First-principles data

Calculations on Sc2Zr3Zn2 (space group R3m) with BEEF-vdW (remark: doubtful: it includes the strain energy of another functional's geometry) yield an E_form of -0.1 eV per atom.
Calculations on Ba2OHI (space group C2/m) with GGA-PBEsol yield an E_form of -1.9 eV per atom.